Si-Si bond scission by HF(aq) in Si(OH)3-Si(GeH3)3 (a molecular model of SiGe), explicit solvation by 3 further H2O, 1 mol dm⁻³ etchant, by an associative mechanism | ωB97M-V/SMD//B3LYP-D4 (remark: this method missed its lab check) | gas-phase electronic energy component of the Gibbs free energy of activation at 25 °C 5.6 kJ/mol | continuum solvation contribution to the Gibbs energy of activation at 25 °C -14.7 kJ/mol | ΔZPVE term in ΔG‡ (25 °C) 12.0 kJ/mol | thermal enthalpy term ΔH‡_therm of the Gibbs energy of activation at 25 °C -2.7 kJ/mol | entropy term (-TΔS) of the free energy barrier at 25 °C 58.3 kJ/mol
monoclinic ZrO2 (P21/c), Nb on Zr's site next to interstitial F, charge -1, spin 1/2, about C1 symmetry, nucleus: Zr with 7 O at 2.06 to 2.24 Å, 3.42 Å from the atom with the most spin | r²SCAN on HSE06 geometries | Voronoi atomic spin population ρ 0.009 electrons
interstitial oxygen in amorphous indium gallium oxide (In:Ga = 1:2), E_F − E_CBM = 0, Δμ = 0 with respect to ½O2 | HSE06 (relaxed in HSE06) (remark: a learned potential made the glass; not checked against measurements, and a related check on crystals missed) | formation energy spread (1σ) over sites at charge -2 0.29 eV
amorphous In-Ga-Zn oxide (In:Ga:Zn = 5:1:6), In atom (with a share of the trapped electrons; neighbours O at 2.05, 2.18 and 2.21 Å; nearest metal In at 2.90 Å; 2.69 Å from the defect) at an O vacancy holding one H (charge -1; as H on metal; the missing O was bonded to 1 In and 2 Zn; nearest metals Zn at 1.9 Å, Zn at 2.0 Å, In at 2.4 Å, In at 2.7 Å and Zn at 2.8 Å) | HSE06 on r²SCAN geometries (remark: such values missed their lab check, which had only other elements; a learned potential made the glass; metals trap two of the electrons, and in HSE06 such forms are almost never as stable as charge +1) | ¹¹⁵In nuclear quadrupole coupling constant (C_Q) -294 MHz | EFG asymmetry parameter η 0.77
B4 zinc monoxide, Pd_{Zn} center, defect charge +1, spin moment 3 μ_B, concentration 1·10²⁰ cm⁻³, neglecting scattering by free electrons and holes | r²SCAN + T-matrix and Boltzmann transport (remark: this method missed its lab check on dopants that give free carriers; leaves out scattering by the defect's spin or reorientation) | mode-averaged phonon scattering rate at 1.5 THz due solely to defect-induced mass disorder 0.51 ns⁻¹ | mode-averaged phonon scattering rate at 2 THz due solely to defect-induced mass disorder 2.5 ns⁻¹ | mode-averaged phonon scattering rate at 3 THz due solely to defect-induced mass disorder 17 ns⁻¹ | mode-averaged phonon scattering rate at 4 THz due solely to defect-induced mass disorder 13 ns⁻¹
the gas-phase dissociative ionization e⁻ + BMe2(dmp) → BMe(dmp) + CH3⁺ + 2 e⁻, dmp: 3-dimethylaminopropyl | ωB97M-V//ωB97X-D3(BJ) (remark: not checked against measurements) | thermodynamic threshold energy at 0 K 13.88 eV
HfO2 (Pca21), Ti on Hf's site next to interstitial H, charge -2, spin 1/2, about C1 symmetry, nucleus: Hf with 7 O at 2.05 to 2.29 Å, 3.39 Å from the atom with the most spin | PBEsol on HSE06 geometries (remark: hardly checked against measurements for such a metal; the electron may be partly the host's own; the isotropic part lacks core polarization) | ¹⁷⁷Hf Fermi contact hyperfine interaction 7.21 MHz | ¹⁷⁷Hf anisotropic hyperfine parameter b (A∥ = a + 2b) 0.24 MHz
Si-H oxidation in Si(SiH3)(OH)2-H by H2O2 with NH3 in water (Si cluster model), multi-step oxidation pathway, 3 extra explicit waters, 1 mol L⁻¹ pre-associated etchant | ωB97M-V/SMD//B3LYP-D4 (remark: this method missed its lab check) | gas-phase electronic energy component of the Gibbs free energy of activation at 25 °C 8.1 kJ/mol | continuum solvation contribution to the Gibbs energy of activation at 25 °C 5.8 kJ/mol | ΔZPVE term in ΔG‡ (25 °C) 6.8 kJ/mol | thermal enthalpy term ΔH‡_therm of the Gibbs energy of activation at 25 °C -1.4 kJ/mol | entropy term (-TΔS) of the free energy barrier at 25 °C 57.4 kJ/mol
binding of C5H7NO4²⁻ to [Ga(H2O)6]³⁺ in water to give [Ga(C5H7NO4)(H2O)3]⁺ and 3 H2O, ligand, in any protonation state: L-glutamate | PBE0-D3(BJ)/SMD//B3LYP-D4 with 12 explicit outer waters (remark: the same calculation in ωB97M-V/SMD missed its lab check; the method's mean absolute error on like measurements is 3.3 log units) | decadic logarithm of the complexation constant at 25 °C 12.9
monoclinic gallium sesquioxide, (Fe_{Ga} + Zn_{Ga}) complex, charge-state-specific ground-state geometry | DD-r²SCAN (remark: the spin is unsure; not checked against measurements) | relaxation volume in charge state +1 with the Fermi level at the valence band maximum -0.6 Å3 | defect relaxation volume in charge state +1 at E_F = E_CBM 6.6 Å3
gaseous InCpCl2, name: dichloro(cyclopentadienyl)indium | binary-encounter-Bethe (BEB) theory on Hartree-Fock orbitals with an ωB97M-V threshold (remark: this method missed its lab check) | total electron ionization (EI) cross-section maximum 20.0 Å²
hydroxylated α-Al2O3(0001), with 15.3 bridging OH per nm², Ni atom (in C5H5Ni; bonded to 5 C, and to 3 O of the surface) of the adsorbed product of the step O-H* + NiCp2 → O-Ni(C5H5)* + CpH, coverage 0.73 per nm² | r²SCAN on r²SCAN+rVV10 geometries (remark: the product may have lower forms) | ground-state q_Bader(Ni) 1.08 e | Bader charge of Ni with the core hole (hole charge included) 0.98 e | Ni atomic spin moment (ground state) 1.49 μ_B | site-resolved Ni spin moment after core-hole creation 0.48 μ_B | adsorbate Bader electron gain in the core-hole state (overstates charge transfer) 0.45
bilayer heterojunction with a HfS2 top layer and a polar CuInP2Se6 bottom layer, √3×√3 HfS2 on the Cu-free side of the 1×1 polar layer, rotated 30°, polar layer strained to match and polarized away from the interface | rev-vdW-DF2 (remark: not checked against measurements) | VBM energy with the top-side vacuum level set to zero -5.748 eV | E_C − E_vac,top -5.358 eV
layered hexagonal (held flat) AlN with In on 12.5% of the cation sites and Y on 12.5% of the cation sites, stress-free, one quasi-random Al36In6Y6N48 cell | r2SCAN (remark: not checked against measurements) | ΔE relative to wurtzite 263.6 meV per formula unit
ordered Hf0.5Zr0.5O2 (Pc), S_{O} center, O site, CN = 1 Hf + 2 Zr, ⟨d⟩ = 2.11 Å, M = 0 μB (q = 0) and 1 μB (q = -1), metastable geometry for q = 0 | HISS (remark: the host also self-traps holes; such values missed their lab check) | photon energy of vertical emission on hole capture at charge -1, if radiative 5.12 eV
(101)-oriented alpha-cristobalite SiO2 with 4.9 Q3 Si-OH surface sites per nm², band of the Si-O stretch of OH bonded to Hf and Si (one mode per cell) at the reacting site before the step O-HfCl3* + O → O-HfOCl2* + Cl (earlier: HfCl4 binds at O-H and loses Cl as HCl), computational cell 1.6 nm² in area | PBEsol (remark: such values missed their lab check in r2SCAN+rVV10; less sure, as it couples to atoms that were held) | harmonic wavenumber 807 cm-1
cubic Mo (molybdenum) (Im-3m), cleavage through a sheet of Sn on Mo sites in the (100) plane, 1 Sn per 4 primitive in-plane unit cells (planar density 2.52 × 10¹⁴ cm⁻²), electrically neutral cell, fracture plane between layers initially 1.58 Å apart | r2SCAN (remark: r2SCAN probably overstates the clean faces' magnetism) | decohesion stress at 0.25 Å opening without atomic relaxation 27.3 GPa | decohesion stress at 0.45 Å opening without atomic relaxation 35.4 GPa | decohesion stress at 0.65 Å opening without atomic relaxation 37.2 GPa | decohesion stress at 0.9 Å opening without atomic relaxation 34.4 GPa | decohesion stress at 1.4 Å opening without atomic relaxation 24.1 GPa | decohesion stress at 2.2 Å opening without atomic relaxation 10.7 GPa
vacuum-separated HfO2 (001) slab containing 6 cation layers and constructed from the monoclinic structure (space group P21/c), 2×1 in-plane supercell, bare slab, 1 Mg replacing Hf plus 1 O vacancy in a 53 Å² cell, dopants in the topmost cation layer | r²SCAN+rVV10 (remark: this method missed its lab check) | magnesium segregation energy relative to the mid-slab position, negative values favorable -2.259 eV per Mg
single-layer MoS2 with an amorphous Al2O3 overlayer, Mo atom (bonded to 5 S at 2.37 to 2.39 Å; 2.4 Å from the defect's centre; 2.9 Å into the monolayer MoS2 from the other interface) at an S vacancy (charge -2; spin moment 2 μB; 1.6 Å into the monolayer MoS2 from the interface) in a stack | r²SCAN ΔSCF on HSE06+D3(BJ) geometries (remark: atoms' shifts narrowly missed their lab check; one small model of the interface; the mean of any spin-split line) | ΔBE Mo 3d vs. the mean reference line in pristine monolayer MoS2 -1.61 eV
polar orthorhombic (Pca21) HfO2 with Ba on 3.12% of the cation sites and Nb on 6.25% of the cation sites, 0 GPa, one Hf29Nb2BaO64 quasirandom supercell, spatially uniform +P to −P switching, tetragonal pathway | r²SCAN+rVV10 | average anion displacement relative to the cations 0.579 angstrom | average effective charge carried by an anion during switching -1.95 e
rutile TiO2 (P42/mnm), Al on Ti's site next to Mg on Ti's site, charge 0, spin 1/2, about C1 symmetry, nucleus: Al with 6 O at 1.77 to 2.04 Å, part of the defect, 2.04 Å from the atom with the most spin | DD-PBE0 on HSE06 geometries (remark: a lower, rearranged state exists) | ²⁷Al C_Q 5.82 MHz | Voronoi atomic spin population ρ -0.004 electrons
isolated Ni adatom on Ag(111) under 1.5% biaxial tensile strain | transition-state theory on RPBE with r²SCAN+rVV10's prefactor (remark: not checked against measurements; only a scale, as the barrier is under 3 kT) | per-path rate constant for hopping in the lowest-barrier direction at 25 °C 3.1e+11 s⁻¹ | per-path rate constant for hopping in the lowest-barrier direction at 100 °C 4.6e+11 s⁻¹ | per-path rate constant for hopping in the lowest-barrier direction at 250 °C 7e+11 s⁻¹ | per-path rate constant for hopping in the lowest-barrier direction at 400 °C 9e+11 s⁻¹
Ga dangling bond back-bonded to three N atoms near the interface of SiO2 on the polar faces of Al0.25Ga0.75N, 0.6 Å into the Al0.25Ga0.75N from interface 1, the metal face, (0001), of Al0.25Ga0.75N against SiO2, total charge 0, reaction: among the atoms of Ga• + HF, a step that breaks F-H and forms Al-F and O-H | r2SCAN (remark: one path at one site in one model; a more direct path may be much lower; an end point may not be fully relaxed; a doubtful saddle; no saddle lies above both ends; more than one step, with one saddle converged; not checked against measurements) | transition-state energy, E_TS, with the bare neutral dangling bond and HF in the gas phase as the energy zero -0.63 eV
single interstitial In atom in a-LaAlO3, charge state q = 0, lowest-energy site per supercell, averaged over supercells | DD-PBE0 on r²SCAN geometries (remark: not checked against measurements; a learned potential made the glass; charge or spin leaves the guest in some cells) | E_sol (ref. free In atom) 0.45 eV